Simulation summary

lithium beryllium aluminum selenide (LiBe₂AlSe₄) (I4̄2m, No. 121) / r²SCAN / effective mass of electrons in the (001) plane: 0.37 m0 / electron effective mass along c: 0.54 m0
rubidium uranium chloride (RbUCl₅) (C2/c, No. 15) / r²SCAN+U / electron m* (∥ a): 49 m0
K2Mg2TeO6 (C2/m) / r²SCAN / conduction-band effective mass at 5° from the a axis: 0.47 m0 / electron effective mass along the b axis: 0.49 m0 / me* at 5° from the ab-plane normal: 0.65 m0
scandium fluoride (P6/mmm, No. 191) / r²SCAN / effective mass of electrons in the (001) plane: 4.2 m0 / electron effective mass along c: 1.2 m0
magnesium chromium oxide (MgCr₂O₆) (C2/m, No. 12) / r²SCAN+U / electron effective mass along the b axis: 2.5 m0 / electron m* (∥ a): 15 m0
InAlF4 (I4/mcm) / r²SCAN / effective mass of electrons in the (001) plane: 0.39 m0 / electron effective mass along c: 2.8 m0
C₅NCl₅ (Pc, No. 7) / r²SCAN+rVV10 / conduction-band effective mass at 3° from the a axis: 1.3 m0 / electron effective mass along the b axis: 4.2 m0 / me* at 3° from the ab-plane normal: 5.4 m0
Li8As2Se (Immm) / r²SCAN / electron m* (∥ a): 0.35 m0 / electron effective mass along c: 0.35 m0 / electron effective mass along the b axis: 0.88 m0
ordered Sr₀.₅Ca₀.₅MnO₃ (I4̄2m, No. 121) / r²SCAN+U / effective mass of electrons in the (001) plane: 0.39 m0 / electron effective mass along c: 0.73 m0
potassium magnesium tin sulfide (K₂MgSn₂S₆) (C2/m, No. 12) / r²SCAN+rVV10 / electron m* (∥ a): 0.52 m0 / electron effective mass along the b axis: 0.82 m0 / electron effective mass perpendicular to the ab plane: 1.3 m0
lithium palladium fluoride (Li₃PdF₆) (R3̄, No. 148) / r²SCAN / effective mass of electrons in the (001) plane: 12 m0 / electron effective mass along c: 11 m0
Sc11Nb3O24 (P1) / r²SCAN / me* at 7° from b: 7.1 m0 / electron effective mass at 12° from the c axis: 14 m0 / electron effective mass perpendicular to the bc plane: 23 m0
Lu(ClO₄)₃·3H₂O (P1̄, No. 2) / r²SCAN+rVV10 / conduction-band effective mass at 16° from [111̄]: 0.58 m0 / conduction-band effective mass at 22° from [11̄0]: 0.64 m0 / conduction-band effective mass at 14° from [101]: 0.76 m0
NaB₆C₆N₁₂H₃₀I (R3̄, No. 148) / r²SCAN+rVV10 / effective mass of electrons in the (001) plane: 2.0 m0 / electron effective mass along c: 0.97 m0
potassium lithium titanium chloride (KLi₂TiCl₆) (P1̄, No. 2) / r²SCAN+U+rVV10 / electron effective mass m* along a direction tilted 14° from the reciprocal axis a*: 5.8 m0 / me* at 5° from b: 6.0 m0
Rb2Y2PuS6 (C2/m) / r²SCAN+rVV10 / electron m* (∥ a): 25 m0